DFT results

AgIn2F7 (R-3m) by r2SCAN => energy separation ΔE to the next valence band 0.00 eV
C5H12BaCl2O11P2 (C2/m) by r2SCAN+rVV10 => energy separation ΔE to the next valence band 0.03 eV
C22H36N4O12 (P-1) by r2SCAN+rVV10 => energy separation ΔE to the next valence band 0.05 eV
BeAl2S4 (I-4) by r2SCAN => energy separation ΔE to the next valence band 0.00 eV
PbSn3Cl8 (Pm-3m) by r2SCAN+rVV10 => energy separation ΔE to the next valence band 0.00 eV
C8H10CuNS (R3) by r2SCAN+rVV10 => energy separation ΔE to the next valence band 0.00 eV
Cs3PbCd2Br9 (P-3m1) by r2SCAN+rVV10 => energy separation ΔE to the next valence band 0.86 eV
Dy5(BO3)2F9 (C2/c) by r2SCAN => energy separation ΔE to the next valence band 0.00 eV